First-principles data

Formula & Space group & Case & Theory & Remark & Result \\
\hline
the gas-phase dissociative electron attachment e⁻ + HfOBr → HfBr⁻ + O & - & - & CCSD(T)//ωB97X-D3(BJ) & not checked against measurements & thermochemical threshold E$_{th}$(0 K) 6.92 eV \\
gas-phase dissociative electron attachment e⁻ + AlMe2(OH2) → AlMe(OH2)⁻ (as loosely held pieces) + CH3 & - & - & PBE0-D3(BJ)//ωB97X-D3(BJ) & not checked against measurements & thermochemical threshold E$_{th}$(0 K) 2.03 eV \\
a-InGaZnO$_4$ (cooling rate 3 K/ps) & - & In atom (bonded to 6 O at 2.11 to 2.57 Å), quenched, defect-free, sample ID 8 & r2SCAN with semicore states & such values missed their lab check, which had only other elements; a learned potential made the glass & C_Q(¹¹⁵In) 221 MHz \\
gas-phase dissociative electron attachment e⁻ + isoprene → CH2CHC(CH2)2 + H⁻ & - & parent molecule: 2-methyl-1,3-butadiene & r2SCAN-D4//ωB97X-D3(BJ) & not checked against measurements & thermochemical threshold E$_{th}$(0 K) 2.90 eV \\
gaseous CF2BrI & - & name: bromodifluoroiodomethane & ωB97M-V//ωB97X-D3(BJ) & - & ionization energy without geometry relaxation 10.07 eV; first adiabatic ionization energy 9.92 eV \\
TiO$_2$ (rutile phase, 8-f.u. supercell, 5 Ti replaced with Zr) & - & one fully relaxed SQS cell, Imm2, axes of the ideal rutile cell, a ≤ b & LDA & not checked against measurements & lattice constant a 4.729 Å; unit cell parameter b 4.729 Å; cell length c 3.111 Å; V$_{cell}$/Z 34.79 Å3; maximum lattice angle deviation from 90° 0.4 ° \\
NiAl & Pm-3m & free-standing 1.82 nm thick (110) film, 9 atomic layers & RPBE on rescaled r2SCAN geometries & - & density of states at the Fermi level 0.464 states/(eV atom) \\
gas-phase dissociative ionization e⁻ + Sb(OMe)3 → Sb(OMe)2⁺ + OCH3 + 2 e⁻ & - & - & CCSD(T)//ωB97X-D3(BJ) & not checked against measurements & thermochemical threshold E$_{th}$(0 K) 10.31 eV \\